| compound | symmetry | method | volume [Å³/atom] |
|---|---|---|---|
| AgIn2S4 | Fd-3m | r2SCAN meta-GGA | 22.6 |